{"formula": "La6LuScO2", "sg": "Fm-3m, #225", "case": "(001) biaxial strain, ε∥ = +1%, ε⊥ = 0", "xc": "GGA-PBEsol", "density of states N(E) averaged over approximately EF ± 0.2 eV [states/eV per atom]": 0.869, "E_strain [meV per atom]": 2.212, "half-trace of the in-plane stress tensor (compression negative) [GPa]": 1.336}
{"formula": "TiHfIr2", "sg": "P4/mmm", "case": "on the lattice of ScHfIr2", "xc": "PBEsol+DMFT", "largest lasting magnetic moment of any d shell in the paramagnetic regime [Bohr magnetons]": 0.134, "max. instantaneous d moment [Bohr magnetons]": 1.550, "quasiparticle mass renormalisation": 1.063}
{"formula": "ZnSnO3", "sg": "C2/m", "xc": "rVV10", "frequency of the lowest Γ-point optical mode (negative values denote imaginary frequencies) [cm-1]": 95.60}
{"formula": "ordered In0.2Ga0.8N", "sg": "R3m, #160", "xc": "PET-OMat-S (machine-learned potential)", "C44 [GPa]": 77.53, "VRH Poisson's ratio": 0.249, "hardness (Vickers, empirical estimate) [GPa]": 13.76, "vL (polycrystal) [km/s]": 6.680, "transverse sound velocity vt of the polycrystalline aggregate [km/s]": 3.861, "Debye temperature from elastic constants [K]": 548.5}
{"formula": "HfNb2CN2", "sg": "Immm, #71", "case": "using the HfZr2CN2 cell parameters", "xc": "optB88-vdW", "density of states N(E) averaged over approximately EF ± 0.2 eV [states/eV per atom]": 0.421}
{"formula": "TaRh2Ni", "sg": "P4/mmm, #123", "xc": "r²SCAN", "heat of formation [eV atom⁻¹]": -0.54}
{"formula": "PbBi2SnO6", "sg": "R3, #146", "xc": "HSE", "remark": "doubtful", "directional harmonic mean hole mass ⟨1/mh*⟩⁻¹ [m_0]": 1.109}
{"formula": "TiMoN", "sg": "P4/nmm, #129", "xc": "r²SCAN", "lattice parameter a [Å]": 3.059, "c-axis lattice parameter [Å]": 7.572, "ρ_calc [g/cm³]": 7.396, "mean NN distance [Å]": 2.062, "⟨dNN⟩ for Mo [Å]": 2.099}